PBEsol run on Al3GaNAs3 [Cm] (remark: doubtful: it includes the strain energy of another functional's geometry) finished: excess enthalpy over a mechanical mixture of I-42m Ga4NAs3 and I-42m Al4NAs3 = -2.466 meV per atom